First-principles data

According to optB88-vdW//rev-vdW-DF2, the splitting of an adsorbed O2 molecule into 2 O adatoms on O-precovered Ru(0001), initial O coverage 11.8 nm⁻² (supercell area of 1.02 nm²) (remark: the same calculation in rev-vdW-DF2 missed its lab check on clean surfaces' barriers; any barrier to entering the layer is left out) has a transition-state energy referenced to the vapour-phase reactant of -0.93 eV.
At the RPBE//rev-vdW-DF2 level, the reaction Mo(N(CH3)2)4* → Mo(CH3NCH2)(N(CH3)2)3* + H* on Mo(110) precovered with 11.4 H per nm² (supercell area of 1.75 nm²) shows a transition-state energy referenced to the vapour-phase reactant of 1.31 eV and an E_TS(covered) − E_TS(clean), both relative to the gas phase of 1.57 eV.
At the rev-vdW-DF2 level, the reaction Al(hfac)I2* → AlI2* + hfac* on Al-terminated θ-CuAl2(001) (hfac: hexafluoroacetylacetonate) (remark: this method missed its lab check) shows a transition-state energy referenced to the vapour-phase reactant of -2.30 eV.
According to optB88-vdW//rev-vdW-DF2, the reaction Si2H6* → 2 SiH3* on Si-terminated tetragonal MoSi2(112) precovered with 16.9 Si per nm² (supercell area of 1.24 nm²) (remark: the same calculation in rev-vdW-DF2 missed its lab check on clean surfaces' barriers; the layer has a lower arrangement that the search missed; the surface itself rearranges; counts from the reactant's rearranged layer) has a transition-state energy referenced to the vapour-phase reactant of 0.37 eV and an E_TS(covered) − E_TS(clean), both relative to the gas phase of 0.16 eV.
At the RPBE//rev-vdW-DF2 level, the loss of one F atom from adsorbed SiHF3 to the Rh(211) surface, leaving SiHF2* and F* (remark: it probably has a faster way to split; DFT didn't follow the whole path) shows a transition-state energy referenced to the vapour-phase reactant of 0.99 eV.
At the RPBE//rev-vdW-DF2 level, Al(iPr-amd)(CH3)2* → Al(CH3)2* + iPr-amd* on Al/Ni-terminated NiAl(110) (iPr-amd: N,N'-diisopropylacetamidinate) shows a transition-state energy referenced to the vapour-phase reactant of 1.47 eV.
According to RPBE//rev-vdW-DF2, SiH3CH3* → CH3* + SiH3* on Si-terminated C54-TiSi2(111) has a transition-state energy referenced to the vapour-phase reactant of 1.05 eV.
According to r2SCAN+rVV10//rev-vdW-DF2, the loss of one Cl atom from adsorbed AlHCl2 to the Ir(111) surface, leaving AlHCl* and Cl* (remark: the same calculation in rev-vdW-DF2 missed its lab check) has a transition-state energy referenced to the vapour-phase reactant of -3.24 eV.